[PBEsol] defect chalcopyrite HgAl2Se4 (space group I-4): heat of formation = -0.67 eV/atom
[optB86b-vdW] PdAgSn₂ (space group P3̄m1): heat of formation = -0.27 eV/atom
[optB88-vdW] CdIn (space group Fd3̄m): heat of formation = 0.04 eV/atom
[PBEsol] Al2PN (space group R3m): heat of formation = -0.70 eV/atom
[PBEsol] BaScGeH (space group P6̄m2): heat of formation = -0.60 eV/atom
[PBE] Hf3Be (space group P63/mmc) (remark: doubtful: it includes the strain energy of another functional's geometry): heat of formation = 0.15 eV/atom
[PBEsol] YGaN₂ (space group P3m1): heat of formation = -0.94 eV/atom
[LDA] Na₂LiY₃S₆ (space group C2/m): heat of formation = -2.00 eV/atom
[r²SCAN] HfNbC (space group R3m): heat of formation = -0.65 eV/atom
[LDA] Mo₂SiP (space group P6̄m2): heat of formation = -0.55 eV/atom
[PBEsol] TiWN (space group P3m1): heat of formation = -0.91 eV/atom
[PET-OMAD-S (machine-learned potential)] WMo₂ (space group I4/mmm): heat of formation = 0.00 eV/atom
[r²SCAN] LaCl₃ (space group Fm3̄m): heat of formation = -2.44 eV/atom [experiment: LaCl3 (P63/m): formation enthalpy = -1072.2 kJ/mol (298 K)]
[PET-OMAD-S (machine-learned potential)] ordered Ta₀.₅Nb₀.₅Al₃ (space group Cmmm): heat of formation = -0.37 eV/atom
[revPBE] ZrWAlC (space group P-6m2): heat of formation = -0.37 eV/atom
[PET-MAD-S 1.6 (machine-learned potential)] ScInN2 (space group R3m): heat of formation = -0.99 eV/atom